Ta at the Σ9 (111)/(-1-15)[1-10] asymmetric tilt grain boundary in fcc Cu, segregant areal density 1.0 nm^-2 by RPBE (remark: the same calculation in r2SCAN missed its lab check; a lower structure may exist) => segregation energy from its most stable site in bulk Cu (negative if bound) (most stable site) -0.35 eV